We ran DFT-PBEsol on the (001) facet of beta-FeB (4.0 Å thick film) and found that its net magnetization is 1.0 μB/atom.